First-principles data

formula; space group; case; theory; remark; result
amorphous InGaZnO4 of low density (5.24 g/cm³); -; "Zn atom (neighbours O at 1.97, 2.03, 2.05 and 2.10 Å; H at 1.76 Å; nearest metal Ga at 3.12 Å; 1.76 Å from the defect) at interstitial H (charge 0; as H on metal; nearest metals Zn at 1.7 Å, Zn at 1.8 Å, In at 3.0 Å, Zn at 3.1 Å and Ga at 3.5 Å)"; r2SCAN; "a learned potential made the glass; the structure isn't a minimum in HSE06; this form is never the stable one in HSE06"; "local s spin magnetization inside the PAW sphere -0.013 electrons; p contribution to the atom's net spin in its projector augmented-wave (PAW) sphere -0.005 electrons; d-orbital spin population in the atom's PAW sphere 0.080 electrons"
beta-silicon nitride; -; Cr atom occupying a Si lattice site (Cr_Si), charge -2, spin 2, about Cs symmetry, nucleus: Si with 4 N at 1.66 to 1.75 Å, 3.01 Å from the atom with the most spin, mean of 2 alike; DD-PBE0 on HSE06 geometries; the isotropic part lacks core polarization; "isotropic hyperfine constant a(²⁹Si) -7.07 MHz; anisotropic HF interaction constant b for ²⁹Si (defined by A∥ = a + 2b) -0.60 MHz"
H-terminated Si(111) (one H per surface Si atom); -; "band of the rock of CH3 bonded to Si (mixed with the antisymmetric Si-C stretch of CH3 bonded to Si; the 2nd highest in wavenumber of 3 such; 2 modes per cell) at the reacting site after the step Si-H* + SiMe3(NMe2) → Si-SiMe3* + HNMe2, A_cell = 1.2 nm²"; PBEsol; "not checked against measurements; the product may have lower forms; rough, from few k-points"; I_IR per cell (in-plane, x + y) 9.1 km/mol
tetragonal YNi2Si2; I4/mmm; (001)-oriented single crystal, current direction [100], completely diffuse boundary scattering at the surfaces; r²SCAN + a Boltzmann size-effect model; "not checked against measurements; its bulk resistivity comes from a calculation that missed its lab check"; "electrical resistivity as a 5 nm thin film at 295 K 32.7 μΩ·cm; electrical resistivity as a 10 nm thin film at 295 K 27.3 μΩ·cm; electrical resistivity as a 20 nm thin film at 295 K 24.2 μΩ·cm"
CH3 on amorphous SiO2 with 4.1 OH/nm²; -; molecular adsorbate, areal density 0.69 nm⁻²; HSE06-D3//r²SCAN+rVV10; "the same calculation in r2SCAN+rVV10 missed its lab check; one small patch, and a learned potential made the glass; the surface is metastable, as it has a lower form"; adsorption energy, defined as E(adsorbate/surface) − E(surface) − E(free adsorbate) -0.16 eV
product complex of the gas-phase reaction Al(CH3CH(CH3)O)(CH3)2 + HOSiH2OSiH2OH → Al(OSiH2OSiH2OH)(CH3)2 + CH3CH(CH3)OH; -; "singlet; path: proton relay through the neighboring OH; second reactant: a molecular model of a pair of neighbouring silanols; surface modeled: silica"; ωB97X-D3(BJ); -; "d(Al–O) for the bond broken by the reaction 1.94 angstrom; Al-O Mayer bond order (bond broken by the reaction) 0.54; H-O distance (shorter bond that the reaction breaks) 1.75 Å; H-O Mayer bond order (shorter bond that the reaction breaks) 0.10; H-O distance (longer bond that the reaction breaks) 3.85 Å; H-O Mayer bond order (longer bond that the reaction breaks) 0.00"
dissociative electron attachment to gas-phase RhBr(CO)3 producing RhBr(CO)2⁻ and CO; -; -; B2GP-PLYP-D3(BJ)//ωB97X-D3(BJ); not checked against measurements; thermochemical reaction threshold ΔE(0 K) -1.05 eV
CH2CHCHC* on tetragonal MoSi2(110) (Mo/Si termination); -; -; RPBE//rev-vdW-DF2; the same calculation in rev-vdW-DF2 missed its lab check; formation energy referenced to gas-phase CH4 and H2 4.91 eV
reaction 1/2 Rh(s) + H2O2(g) → 1/2 RhO2(s) + H2O(g); -; -; r²SCAN+rVV10//rev-vdW-DF2; not checked against measurements; "ΔE_el for the reaction -2.66 eV; free energy of reaction, ΔG_r, at 200 °C and a partial pressure of 1 bar for each gas -2.53 eV; free energy of reaction, ΔG_r, at 300 °C and a partial pressure of 1 bar for each gas -2.50 eV; free energy of reaction, ΔG_r, at 400 °C and a partial pressure of 1 bar for each gas -2.47 eV"
amorphous 5:1:6 indium-gallium-zinc oxide; -; O atom (neighbours Zn at 1.91 Å (which has 4 O), Zn at 1.91 Å (4 O), In at 2.04 Å (5 O)), pristine, quenched model 3; r²SCAN ΔSCF; "not checked against measurements; a learned potential made the glass"; O 1s core-level binding energy shift relative to the O average in the defect-free film -0.02 eV
2D GeSe (monolayer, SnS prototype); -; with +1% biaxial strain applied, after relaxing an initially polar structure; r2SCAN; not checked against measurements; "VBM relative to the vacuum level above -5.258 eV; CBM vs. vacuum (top surface) -3.314 eV"
homonuclear pair of neutral tin atoms in isolation; -; lowest-energy state found, with respect to the isolated atoms; scalar-relativistic Hartree-Fock; not checked against measurements; "interaction energy at a separation of 0.8 Å 719.7 eV; interaction energy at a separation of 0.9 Å 462.3 eV; interaction energy at a separation of 1 Å 295.9 eV; interaction energy at a separation of 1.1 Å 188.1 eV; interaction energy at a separation of 1.2 Å 120.4 eV; interaction energy at a separation of 1.3 Å 78.15 eV"
gas-phase reaction TaCl4(OEt) → TaHCl4 + MeCHO; -; -; PBE0-D3(BJ); not checked against measurements; "enthalpy change of the reaction at 298 K 221.4 kJ/mol; ΔS_rxn at 298 K and 1 bar 167 J/(mol K)"
CHCHCHCHC(a) → CHCHCH(a) + CHC(a), NiAl(110), Al/Ni termination; -; -; harmonic transition-state theory on rev-vdW-DF2; this method missed its lab check on barriers; "log10 of the forward rate constant in s⁻¹ at 200 °C -0.5; log10 of the forward rate constant in s⁻¹ at 300 °C 1.8; log10 of the forward rate constant in s⁻¹ at 400 °C 3.4; log10 of the reverse rate constant in s⁻¹ at 300 °C, per site at unit coverages 6.6"
gas-phase ion-pair dissociation e⁻ + Si2F6 → SiF3SiF2⁺ + F⁻ + e⁻; -; parent molecule: hexafluorodisilane; B2GP-PLYP-D3(BJ)//ωB97X-D3(BJ); not checked against measurements; thermochemical reaction threshold ΔE(0 K) 11.64 eV
substrate-free film of 6 cation layers cut parallel to (10-10) from a wurtzite-type ZnO crystal (P63mc); -; double-sided adsorption, 2 NH3 per side per (2×1) cell of 34 Å²; one-shot HSE06 on r²SCAN+rVV10 orbitals and geometries; not checked against measurements; "surface formation energy (mean of both faces, relative to the crystal and free NH3 at 0 K) 0.1 J/m²; total energy minus the energies of bulk wurtzite (B4, P63mc) and isolated NH3 at 0 K 20.9 meV per cation; energy of adsorption on the initially bare film, per NH3 (negative when energetically favoured) -0.932 eV"
interstitial F in amorphous In-Ga-Zn oxide (In:Ga:Zn = 4:2:3); -; at a site where it rests at charge -1 as a fluoride ion, with F bonded to Zn at 2.01 Å, In at 2.35 Å, Zn at 2.46 Å, Fermi level at the conduction band minimum, against ½F2; r2SCAN; "a learned potential made the glass; not checked against measurements; one site in one model"; formation energy in charge state -1 -2.62 eV
gas-phase reaction TiCp(NMe2)3 + NH3 → TiCp(NH2)(NMe2)2 + HNMe2; -; -; ωB97M-V//PBE0-D3(BJ); not checked against measurements; "enthalpy change of the reaction at 298 K -1.0 kJ/mol; Gibbs energy change on reaction at 298 K and 1 bar -8 kJ/mol; Gibbs energy change on reaction at 500 K and 1 bar -14 kJ/mol; Gibbs energy change on reaction at 700 K and 1 bar -21 kJ/mol"
cassiterite (tin dioxide); -; N atom occupying an O lattice site (N_O), charge +1, spin 1, about Cs symmetry, nucleus: Sn with 6 O at 2.06 to 2.08 Å, 3.6 Å from the atom with the most spin; DD-PBE0 on HSE06 geometries; "this charge is never the stable one; the isotropic part lacks core polarization"; "a_iso(¹¹⁹Sn) 27.1 MHz; axial component b of the tin-119 hyperfine tensor (A∥ = A_iso + 2b) -0.73 MHz"
cyclo-C(CH3)CH2CH2CHCH_ads at the Ir(111) surface; -; -; rev-vdW-DF2; -; "shortest C–Ir bond length between adsorbate and surface 2.13 angstrom; maximum C–C bond distance in the adsorbate 1.54 angstrom"
GaN (gallium nitride); -; defect pair of a Ca atom occupying a Ga lattice site and a missing N atom (Ca_Ga–v_N), overall spin moment 1 μB when the defect charge is +1, 0 μB when it is 0; HSE06 + one-dimensional multiphonon theory; "other routes probably dominate; such values missed their lab check badly, and real capture can be far faster"; "direct MPE electron capture cross section at 300 K (initial charge +1) 3.1e-18 cm²; direct MPE electron capture cross section at 150 K (initial charge +1) 2e-19 cm²; direct MPE electron capture cross section at 450 K (initial charge +1) 2.8e-17 cm²; direct multiphonon electron capture coefficient at 300 K for the defect in charge state +1 8.2e-11 cm³/s; activation energy of the electron capture cross-section near 300 K, charge state +1 0.13 eV"
gas-phase ion-pair formation e⁻ + MnMe(CO)4 → Mn(CO)4⁺ + CH3⁻ + e⁻; -; -; r²SCAN-D4//ωB97X-D3(BJ); "not checked against measurements; a ground state's spin is unsure"; thermochemical reaction threshold ΔE(0 K) 10.10 eV
orthorhombic Al6Re; Cmcm; jump of one host Al atom into a neighboring Al vacancy, Al(8g) → equivalent site, jump length 2.74 Å, fractional displacement (-0.36, 0, 0); r²SCAN + a wind-force scattering model; "this method missed its lab check; its sign is often wrong in transition metals"; electromigration wind-force coefficient K, Z*_wind × ρ, with j parallel to the jump vector (negative = force in the direction of electron flow) 113 μΩ·cm
H-covered diamond(111); -; reaction CH3(g) + H* → CH4(g) (abstraction by a radical) at a surface C atom, lateral cell area of 0.88 nm²; transition-state theory on ωB97M-V//r²SCAN+rVV10 with a CCSD(T) cluster correction; r2SCAN+rVV10 missed its lab check on barriers; "lg(r/s⁻¹) per free surface site, gas → TS, 1 Torr, 700 °C 1.6; lg(r/s⁻¹) per free surface site, gas → TS, 1 Torr, 900 °C 2.1; lg(r/s⁻¹) per free surface site, gas → TS, 1 Torr, 1100 °C 2.4"
Cl adsorbed on clean Ag(111), coverage 10.4 nm⁻²; -; A = 0.86 nm² per surface cell; r²SCAN+rVV10; "a rebuilt layer, which a real surface needn't reach; from a provisional projection"; "avg. Cl-Ag ICOHP (added Cl bonded to 4 Ag, ≥1 of them over 0.6 Å above it) -0.76 eV; mean Cl–Ag bond index ICOBI for added Cl located more than 0.6 Å below the topmost of its 4 bonded Ag 0.12"
P21/c ZrO2 with 6.25% of the cations replaced by Mn, charge-balanced by O vacancies at 3.12% site concentration; -; zero external stress, random alloy modelled by one Zr30Mn2O62 SQS; r²SCAN+rVV10; not checked against measurements; relative energy (polar Pca2_1 phase = 0) -34.8 meV per formula unit
a bilayer of α-In2Se3 (fourfold side up) on α-In2Se3 (fourfold side down) midway between AbBcA BcAaB and AbBcA CaBbC stacking; -; sites lettered from the bottom, anions in capitals; rev-vdW-DF2 in Quantum ESPRESSO on VASP's geometries; "not checked against measurements; sensitive to the choice of valence shells"; energy relative to AbBcA BcAaB stacking 28.93 meV per unit cell
scission of the Si-N bond of SiH(OH)2-NHSiH3 (a Si3N4 model cluster) by OH⁻ in aqueous solution; -; 3 additional explicit H₂O, etchant at 1 mol L⁻¹, associative reaction path; ωB97M-V/C-PCM//B3LYP-D4; "this method missed its lab check; the change with temperature is unreliable; ωB97M-V's Si-N barriers are far below those from measured etch rates"; log10 of the per-bond transition state theory rate in s⁻¹ at 80 °C in 1 M etchant 5.2
porous carbon-doped oxide (SiCOH) with a methyl-to-silicon ratio of 2:3 (Si27C18O45H54 supercell); -; one CO2 molecule, lowest-energy interstitial site of one cell, centre 2.99 Å from the nearest pristine host atom, shortest contact with the host O···H 2.53 Å, static configuration; r²SCAN+rVV10; the glass is a bond-switching model; "7th highest harmonic frequency from the guest-only partial Hessian 60 1/cm; 8th highest harmonic frequency from the guest-only partial Hessian 60 1/cm; 9th highest harmonic frequency from the guest-only partial Hessian 40 1/cm"
SiO2 on Si(001) (model 2); -; "O vacancy with added H (charge 0; spin moment 1 μB; 1.1 Å into the Si from the interface; nearest its centre are Si at 1.6 Å, H at 1.6 Å and Si at 1.7 Å) in a stack"; PBEsol on HSE06 geometries; "atoms' shifts narrowly missed their lab check; one small model of the interface; the passivant doesn't stay bonded at the defect"; "initial-state contribution to the defect-induced O 1s binding-energy shift of an atom 3.0 Å from the defect's center -0.26 eV; initial-state contribution to the defect-induced O 1s binding-energy shift ΔE_B, averaged over 2 atoms at a distance of 3.2 Å from the defect center 0.01 eV; initial-state contribution to the defect-induced Si 2p binding-energy shift of an atom 3.3 Å from the defect's center 0.11 eV; initial-state contribution to the defect-induced Si 2p binding-energy shift of an atom 3.5 Å from the defect's center -0.03 eV; initial-state contribution to the defect-induced Si 2p binding-energy shift of an atom 4.0 Å from the defect's center -0.02 eV; initial-state contribution to the defect-induced Si 2p binding-energy shift of an atom 4.3 Å from the defect's center 0.18 eV"
the gas-phase dissociative ionization e⁻ + SiH3(NHtBu) → SiH2(NHtBu) + H⁺ + 2 e⁻; -; -; ωB97M-V//ωB97X-D3(BJ); not checked against measurements; thermochemical reaction threshold ΔE(0 K) 17.30 eV
isolated neutral Sr–Bi atom pair; -; lowest-energy state found, with respect to the isolated atoms; scalar-relativistic MP2; not checked against measurements; interaction energy at a separation of 1 Å 297.3 eV